First-principles data

At the LAK on r2SCAN geometries level, an O atom (neighbours Ga at 1.92 Å (which has 5 O), Zn at 1.92 Å (3 O), Zn at 1.97 Å (4 O); 3.32 Å from the defect) at an O vacancy (charge 0; the missing O was bonded to 1 In, 1 Ga and 2 Zn; nearest metals Ga at 1.8 Å, In at 2.3 Å, Zn at 2.5 Å, Zn at 2.5 Å and Zn at 3.2 Å) in amorphous InGaZnO4 (remark: such values missed their lab check; a learned potential made the glass) shows a ¹⁷O quadrupolar coupling constant C_Q of 2.74 MHz and a η (EFG) of 0.73.